Simulation summary

reaction BH3* + I* → BH2* + HI* on Mo(110) precovered with 6.2 I per nm², 1.12 nm² cell / rev-vdW-DF2 (remark: not checked against measurements) / energy of reaction with all species adsorbed separately 1.76 eV
chlorine interstitial in a-InGaZnO4 / HISS (remark: a learned potential made the glass; not checked against measurements; a lower hop is often missed; one hop doesn't show how mobile it is) / site-to-site standard deviation of the lowest single-hop migration barrier of Cl in charge state -1 0.68 eV
Co(0001) (clean surface), ordered monolayer of the amine C10H6F17N (R-NH2 → RNH2*, R = 1H,1H,2H,2H-perfluorodecyl), 3.17 molecules per nm², 1 per cell / rev-vdW-DF2 (remark: this kind of calculation missed its lab check; such changes were mostly too negative) / work function shift ΔΦ on coating -1.33 eV
H2PO4⁻-assisted hydrolysis of the Si–O bond in Si(OSiH3)3-OH (SiO2 cluster model) in aqueous solution, 3 further explicit waters, etchant at 1 mol/L, associative path / ωB97M-V/SMD//B3LYP-D4 (remark: this method missed its lab check) / Gibbs free energy of the reactant complex relative to the separated reactants at 25 °C 16.5 kJ/mol / first transition-state free energy referenced to the reactants at infinite separation (silicon–oxygen bond formation, 25 °C) 52.5 kJ/mol / free-energy difference at 25 °C (first intermediate, an adduct, minus separated reactants) 50.7 kJ/mol / TS2 free energy referenced to the free reactants (H-transfer step, T = 25 °C) 56.1 kJ/mol / free energy of intermediate 2 (an adduct) with respect to the isolated reactants at 25 °C 55.5 kJ/mol / relative Gibbs energy of intermediate 3 (adduct, 25 °C, separated reactants = 0) 51.7 kJ/mol
β-phase Si3N4 (10-10) surface functionalized with NH2 at 4.5 groups/nm² and NH at 4.5 groups/nm², etch step (*N)SiF3 + HF(g) + H2O(g) → *NH + H2O(g) + SiF4(g) (HF breaking the last Si-N back bond, with H2O as the proton's relay; once the site has reacted with 2 HF; the site also has a dative bond to *NH2), 1.32 nm² cell / transition-state theory on r2SCAN+rVV10 (remark: this method missed its lab check on barriers) / decadic logarithm of the barrier-crossing rate constant in s⁻¹ from the adsorbed state at 25 °C -4.8 / decadic logarithm of the barrier-crossing rate constant in s⁻¹ from the adsorbed state at 250 °C 2.6 / decadic logarithm of the barrier-crossing rate constant in s⁻¹ from the adsorbed state at 600 °C 6.4
hydroxylated α-Al2O3(0001), with 5.1 terminal OH and 5.1 bridging OH per nm², surface Al atom (bonded to 5 O; 1.6 Å below the adsorbate-free surface's top heavy atom) beside reacted BCl3 (split into BCl2 (on O) and Cl (on Al)), coverage 0.73 per nm² / r2SCAN ΔSCF on r2SCAN+rVV10 geometries (remark: its lab check passed, but had no case like this; its calibration, in a metal, may not carry over; other products may be lower) / Al 2p3/2 core ionization energy (relative to the vacuum level of the surface with no adsorbate, calibrated using one experimental peak) 80.35 eV
the reaction CH2C(O)CCHCHC* + O* → CHC(O)CCHCHC* + OH* on Pt(111) / RPBE//rev-vdW-DF2 / ΔE‡ from the separately adsorbed reactants 1.10 eV
polar o-HfO2 co-doped on the cation sublattice with Y (12.5%) and W (6.25%), stress-free, one quasi-random Hf26Y4W2O64 cell / HSE06 (remark: not checked against measurements) / calculated energy gap (counting any defect levels) 3.93 eV
dissociation of adsorbed Ir(CH2CHCH2)(CO)3 into adsorbed Ir(CH2CHCH)(CO)3 and H on CH2CHCH2-precovered Ir(211) (2.2 CH2CHCH2 per nm²), 1.82 nm² cell / optB88-vdW//rev-vdW-DF2 (remark: the same calculation in rev-vdW-DF2 missed its lab check on clean surfaces' barriers; it binds differently on the clean surface) / ETS(covered) − ETS(clean), both relative to the gas phase 0.14 eV
clean (001)-oriented monoclinic HfO2 surface, O atom (bonded to C, and to Hf of the surface) of intact adsorbed CO, coverage 0.95 per nm² / r2SCAN ΔSCF on r2SCAN+rVV10 geometries (remark: its lab check passed, but had no case like this; the surface is metastable, as it has a lower form; a bond of the surface opens) / O 1s core ionization energy (relative to the vacuum level of the surface with no adsorbate, calibrated using one experimental peak) 538.00 eV / O 1s chemical shift referenced to the substrate's own O 1s line 1.95 eV / initial-state part of BE(O 1s) − BE(substrate O 1s) 1.14 eV / relaxation contribution to the O 1s chemical shift with respect to the substrate peak 0.81 eV
amorphous In-Zn oxide (In:Zn = 1:2), Zn atom (bonded to 4 O; 3.87 Å from the defect) at an O vacancy holding two H (charge +2; as one H on metal and a hydroxyl; the missing O was bonded to 1 In and 3 Zn; nearest metals Zn at 1.7 Å, In at 1.9 Å, Zn at 2.2 Å, Zn at 2.7 Å and In at 3.3 Å) / LAK on r2SCAN geometries (remark: such values missed their lab check; a learned potential made the glass; the sign means little, as η is near 1) / ⁶⁷Zn quadrupolar coupling constant C_Q -13.5 MHz
wurtzite aluminum nitride in #186, substitutional Sr on the Al site, charge +2, spin 3/2, about Cs symmetry, nucleus: Al with 4 N at 1.85 to 1.92 Å, 1.92 Å from the atom with the most spin, mean of 2 alike / HSE06 (remark: the ground state is unsure; the isotropic part lacks core polarization) / isotropic hyperfine parameter a for ²⁷Al -8.69 MHz / b(²⁷Al) = (A∥ − A_iso)/2 0.22 MHz
the aqueous cleavage of the In-O bond of In(OH)2(H2O)-OSi(OH)3 (a cluster model of a silicate of In) by H3PO4, 3 further explicit waters, etchant at 1 mol/L, a path on which the metal first binds the new group / LC-ωPBE-D3(BJ)/SMD//B3LYP-D4 (remark: this method missed its lab check; includes the metal's uptake of water; the metal may hold too few waters; forms with a further bridge, which can be much lower, were left out) / Gibbs free energy of the product complex relative to the separated reactants at 25 °C -71.3 kJ/mol
zinc-blende indium phosphide, substitutional Ba on the In site, charge -1, no free-carrier scattering, 1e20 defects/cm³ / r2SCAN + T-matrix and Boltzmann transport (remark: this method missed its lab check on dopants that give free carriers; the defect's scattering is probably a little low; rough, as an atom is too loosely held to be harmonic; its structure depends on the supercell's size) / average inverse relaxation time for phonon-defect scattering at 0.5 THz (force-constant change ΔK only) 1.9 ns⁻¹ / average inverse relaxation time for phonon-defect scattering at 1 THz (force-constant change ΔK only) 18 ns⁻¹ / average inverse relaxation time for phonon-defect scattering at 1.5 THz (force-constant change ΔK only) 60 ns⁻¹ / average inverse relaxation time for phonon-defect scattering at 2 THz (force-constant change ΔK only) 70 ns⁻¹ / average inverse relaxation time for phonon-defect scattering at 3 THz (force-constant change ΔK only) 45 ns⁻¹
monoclinic zirconium dioxide, pair made of substitutional Si on the Zr site and substitutional Si on the Zr site, charge -1, spin 1/2, about C1 symmetry, nucleus: O with 1 Si at 1.81 Å and 3 Zr at 2.19 to 2.29 Å, 2.21 Å from the atom with the most spin / r2SCAN on HSE06 geometries (remark: this charge is never the stable one; in a test radical the isotropic part was over 25% off the all-electron value) / isotropic part of the ¹⁷O hyperfine tensor -6.98 MHz / ¹⁷O anisotropic hfi parameter (A∥ − a)/2 -2.68 MHz
MgAl2O4 spinel in Fd-3m, Ce on Mg's site / HSE06 (remark: not checked against measurements) / PL FWHM (300 K, electron capture, initial charge +2) 0.81 eV
F on N's site with added H near the interface of Si3N4 on the polar faces of GaN, 1.2 Å into the GaN from interface 1, the Ga face, (0001), of GaN against Si3N4 / HSE06 (remark: one site in one model) / spin-only total magnetic moment of the supercell, charge state +1 0.00 μB
BN in F-43m, Be on B's site next to Be on B's site, charge -1, spin 1/2, about C2v symmetry, nucleus: B with 4 N at 1.49 to 1.58 Å, 1.49 Å from the atom with the most spin, mean of 2 alike / r2SCAN on HSE06 geometries / ¹¹B quadrupolar coupling constant CQ -0.71 MHz / spin-up minus spin-down electron count in the atom's Voronoi cell -0.006 electrons
a-In-Ga-O (cation ratio In:Ga = 1:1), O atom (bonded to 2 In and 1 Ga; 2.91 Å from the defect) at interstitial H (charge +1; as a hydroxyl; nearest metals In at 2.6 Å, In at 2.6 Å, In at 3.0 Å, In at 3.4 Å and In at 3.4 Å) / r2SCAN (remark: such values missed their lab check; a learned potential made the glass) / ¹⁷O quadrupolar coupling constant C_Q 4.24 MHz / quadrupolar asymmetry parameter ηQ 0.44
SiO2/Si(001) under 1.5% biaxial compressive strain, Si atom (bonded to 3 Si at 2.37 Å; 2.2 Å from the defect's centre; 3.3 Å into the Si from the interface) at a Si vacancy (charge -2; 2.1 Å into the Si from the interface) in a stack / r2SCAN ΔSCF on HSE06 geometries (remark: atoms' shifts narrowly missed their lab check; one small model of the interface; the frozen core made Si's shifts 12% too large in test molecules) / Si 2p CLS vs. the average BE inside defect-free Si -1.31 eV
AlN2Ti in #141, He at a vacancy trap on the Al sublattice, He next to 6 N and 4 Al, one Ti atom moved from its own site to a site of Al / r2SCAN / smallest ħω of the three localized He modes in a rigid host lattice 66 meV / intermediate ħω of the three localized He modes in a rigid host lattice 79 meV / vibrational quantum hν of He in a rigid host (stiffest of three modes) 81 meV
bixbyite indium(III) oxide in #206, pair made of substitutional C on the O site and substitutional Zn on the In site, charge +3, on the In site with 6 O at 2.13 to 2.23 Å, atom: Zn with 1 C at 1.91 Å and 3 O at 1.95 to 1.98 Å, part of the defect / HSE06 ΔSCF on r2SCAN geometries (remark: such values missed their lab check, which had only other elements) / Zn 2p binding energy minus that of zinc substituting for indium in charge state -1 1.85 eV
selenium-doped R3m InGaZnO4 with a dopant concentration of 1.4×10²¹ cm⁻³ (11.1% of the gallium sites), crystal with Ga and Zn in separate layers, periodic array of neutral dopants, at the undoped r2SCAN lattice, site symmetry m, no spin-orbit coupling / HSE06 on r2SCAN geometries (remark: not checked against measurements; another form is close in energy, and other methods may prefer it) / minority-spin energy shift of the lowest split CBM component (doped minus undoped) -2.704 eV / minority-spin spectral weight of the lowest CBM sublevel 15 % / doping-induced energy shift of the second-lowest CBM sublevel, minority spin 0.367 eV / spectral weight of the second-lowest minority-spin level derived from the conduction-band edge 80 %
reaction of the F⁻ anion with WO2(OH)–OWO2OH (model compound for WO3) that cleaves the W–O linkage in water, 6 further explicit waters, etchant at 1 mol/L, a path on which the metal first binds the new group / ωB97M-V/C-PCM//B3LYP-D4 (remark: this method missed its lab check; the change with temperature is unreliable; the metal has fewer neighbors than in many solids, so may react far more easily than its film; the metal may hold too few waters; ωB97M-V's barriers on metals are below measured ones; forms with a further bridge, which can be much lower, were left out) / lg(k/s⁻¹) per bond from Eyring theory at 80 °C and c(etchant) = 1 mol/L 6.8
single Se atom on free-standing nanoporous graphene (one hexagon of six C atoms removed, 6 pore-edge atoms substituted by O) / transition-state theory on rev-vdW-DF2 on r2SCAN+rVV10 geometries (remark: not checked against measurements; the atom probably desorbs more easily than it passes; assumes that the spin changes freely; rough, by a factor of ten or more; no tunnelling) / log₁₀(k/s⁻¹) for through-sheet barrier crossing from the landing site at 25 °C -12.5 / log₁₀(k/s⁻¹) for through-sheet barrier crossing from the landing site at 400 °C 1.7
amorphous Ga-Zn oxide (Ga:Zn = 1:1), Zn atom (neighbours O at 1.97, 2.03, 2.04, 2.12 and 2.48 Å; nearest metal Ga at 2.87 Å), defect-free, quenched sample 7 / r2SCAN ΔSCF (remark: not checked against measurements; a learned potential made the glass) / core-electron binding energy shift ΔCEBE of Zn 2p from the Zn mean in the defect-free film 0.28 eV
subsurface interstitial O under the Si-terminated MnP-type RhSi(011) surface, axes b < a < c, the most weakly bound atom of an adsorbed layer of 10.1 O atoms/nm² (8 per cell), with the others left on the surface, most stable site up to 2.15 Å deep / rev-vdW-DF2 (remark: the layer reconstructs the surface, and other reconstructions may be lower; a whole plane shifted sideways, so it may depend on the slab's size; metastable, as a structure with a displaced host atom lies lower) / lowest of three vibrational eigenfrequencies with only the O atom free to move 262 cm^-1 / middle of the three vibrational frequencies of O (host atoms fixed) 418 cm^-1 / ν_max(O) (highest of 3 modes, fixed host) 691 cm^-1
2H-MoSe2 (P63/mmc) with Cl on 2.08% of the Se sites (6.7×10²⁰ cm⁻³), bulk layered crystal, periodic array of neutral dopants, at the undoped r2SCAN+rVV10 lattice, site symmetry 3m, no spin-orbit coupling / r2SCAN on r2SCAN+rVV10 geometries (remark: not checked against measurements; another form is close in energy, and other methods may prefer it) / K→H conduction valley energy at fraction 0.25 relative to the conduction band edge (undoped host) 0.179 eV / energy separation of the K valence valley below the VBM in the pristine host 0.323 eV / shift on doping of the K hole-valley depth below the valence band maximum -0.005 eV
hexagonal MoSi2(10-11) surface (Si-terminated) containing one In-on-Mo point defect at a depth of 2.4 Å / RPBE on rescaled rev-vdW-DF2 geometries (remark: the same calculation in rev-vdW-DF2 missed its lab check on pure metals; metastable, as a structure with a displaced host atom lies over 1 eV lower) / E_subst for In replacing Mo, with μ(In) = E(InH3, gas) − (3/2)E(H2, gas) and μ(Mo) = E(solid Mo) per atom 2.42 eV / energy change on moving the impurity to this site from an equivalent site 4.6 Å below the surface -0.54 eV
Al8As7Sb in #216, substitutional O on the As site, an ordered alloy, on the 24g site with 4 Al neighbours at a mean 2.47 Å / DD-RSH-CAM / nearest-neighbour O–Al distance, charge state +1 1.91 Å / O displacement from the ideal lattice site, charge state +1 0.67 Å / nearest-neighbour O–Al distance, charge state -1 1.73 Å / O displacement from the ideal lattice site, charge state -1 1.04 Å
wurtzite zinc oxide in #186, pair made of substitutional Al on the Zn site and substitutional Cu on the Zn site, charge +1, spin 1/2, about Cs symmetry, nucleus: Al with 4 O at 1.77 to 1.79 Å, part of the defect, 3.28 Å from the atom with the most spin / HSE06 (remark: the isotropic part lacks core polarization) / smallest-magnitude principal value of the ²⁷Al hyperfine tensor -0.78 MHz / intermediate-magnitude principal value of the ²⁷Al hyperfine tensor -0.84 MHz / principal ²⁷Al hyperfine coupling of largest magnitude 0.86 MHz
a-In-Zn-O (cation ratio In:Zn = 2:1), O atom (bonded to 3 In and 1 Zn; 3.42 Å from the defect) at an O vacancy (charge +2; the missing O was bonded to 3 In; nearest metals In at 2.1 Å, In at 2.5 Å, In at 2.8 Å, Zn at 3.0 Å and Zn at 3.3 Å) / LAK on r2SCAN geometries (remark: such values missed their lab check; a learned potential made the glass; includes a lasting rearrangement of the glass; the sign means little, as η is near 1) / ¹⁷O quadrupolar coupling constant C_Q 3.03 MHz